K2Mg(SO4)2·6H2O in P21/c was studied in HSE, where its electronic part of the relative permittivity (εel) equals 2.13, its index of refraction (n) equals 1.46, its birefringence Δn equals 0.016, its R (below Eg) equals 0.035 and its electronic part of the polarisability (αel) equals 21.2 Å³ per formula unit. When K2Mg(SO4)2·6H2O (P21/c) is measured, the refractive index is 1.4629 (picromerite, at 589 nm) and the size of the birefringence is 0.015 (picromerite).

Within HSE, BaCu2HfS4 in I222 is found to have an electronic part of the relative permittivity (εel) of 5.36, an index of refraction (n) of 2.32, a birefringence Δn of 0.105, a R (below Eg) of 0.158 and an electronic part of the polarisability (αel) of 27.2 Å³ per formula unit.

Within r2SCAN+U and HSE06, rhombohedral FeF3 in R-3c is found to have an electronic part of the relative permittivity (εel) of 2.59, a lattice contribution to the permittivity ε_latt of 5.72, an index of refraction (n) of 1.61, a birefringence Δn of 0.021, a R (below Eg) of 0.054 and an electronic part of the polarisability (αel) of 4.23 Å³ per formula unit. When FeF3 (R-3c) is measured, the refractive index is 1.54 (rhombohedral, single crystal, at 525 nm).

tetragonal Mn₂MgF₆ in P4₂/mnm was studied in r2SCAN+U and HSE06, where its electronic part of the relative permittivity (εel) equals 2.16, its lattice contribution to the permittivity ε_latt equals 4.38, its index of refraction (n) equals 1.47, its birefringence Δn equals 0.025, its R (below Eg) equals 0.036 and its electronic part of the polarisability (αel) equals 7.40 Å³ per formula unit.

orthorhombic ScY₂N₃ in Immm was studied in HSE, where its electronic part of the relative permittivity (εel) equals 8.19, its index of refraction (n) equals 2.86, its birefringence Δn equals 0.026, its R (below Eg) equals 0.233 and its electronic part of the polarisability (αel) equals 13.7 Å³ per formula unit.

Within HSE, orthorhombic Ta₂CrO₅N in Pmn2₁ is found to have an electronic part of the relative permittivity (εel) of 5.61, an index of refraction (n) of 2.37, a birefringence Δn of 0.277, a R (below Eg) of 0.165 and an electronic part of the polarisability (αel) of 14.6 Å³ per formula unit.

SbO2F in C2/c was studied in HSE, where its electronic part of the relative permittivity (εel) equals 3.43, its index of refraction (n) equals 1.85, its birefringence Δn equals 0.239, its R (below Eg) equals 0.089 and its electronic part of the polarisability (αel) equals 5.37 Å³ per formula unit.

Within r²SCAN, Zr2TiPd4Sb4 in I-42m is found to have an electronic part of the relative permittivity (εel) of 18.4, a lattice contribution to the permittivity ε_latt of 3.17, an index of refraction (n) of 4.29, a birefringence Δn of 0.070, a R (below Eg) of 0.386 and an electronic part of the polarisability (αel) of 50.0 Å³ per formula unit.